First-principles data

Task: estimate the MACE-MPA-0+D3(BJ) (machine-learned potential) result for HfSnPt2Se8 (P2/m) (+2.4% uniaxial strain along [100], other dimensions held) (remark: without LO-TO splitting).
Answer: ω_max(Γ) 215 cm^-1

Q: What does WC give for Sn2CuPd2 (No. 164) (remark: without LO-TO splitting)?
A: The ω_max(Γ) is 188 cm^-1.

Task: estimate the PBEsol result for Nb8Ni3Ru (C2/m) (-2% biaxial strain in the (001) plane) (remark: without LO-TO splitting).
Answer: ω_max(Γ) 270 cm^-1

Task: estimate the r2SCAN+rVV10 result for ZnPbSe2 (No. 160) (remark: without LO-TO splitting).
Answer: ω_max(Γ) 211 cm^-1